Simulation summary

Formula & Symmetry & Functional & Energy released on reacting with solid Si [eV per Si atom] & Mass of Si taken up in step 1 relative to initial sample mass [%] \\
\hline
Mg4Nb2O9 & P-3c1 & r2SCAN & 1.74 & 6.6 \\
Ca$_2$AlNbO$_6$ & P2$_1$/c & r2SCAN & 1.34 & 4.7 \\
tetragonal SrTiO$_3$ & - & r2SCAN & 0.34 & 30.6 \\
Ac$_2$Ti$_2$O$_7$ & Cmc2$_1$ & r2SCAN & 0.51 & 2.3 \\